{"formula": "RbScS2", "sg": "P63/mmc, hexagonal", "xc": "DFT (r2SCAN)", "remark": "without LO-TO splitting", "top optical phonon [cm-1]": 372}
{"formula": "HfRh4Zn2Ga", "sg": "P4/mmm, tetragonal", "xc": "DFT (PBEsol)", "remark": "without LO-TO splitting", "top optical phonon [cm-1]": 247}
{"formula": "Hf2RhCu3", "sg": "P4mm", "case": "at 8 GPa", "xc": "DFT (r2SCAN)", "remark": "without LO-TO splitting", "top optical phonon [cm-1]": 221}
{"formula": "Hf2WGa3", "sg": "R-3m, rhombohedral", "xc": "DFT (PBEsol)", "remark": "without LO-TO splitting", "top optical phonon [cm-1]": 325}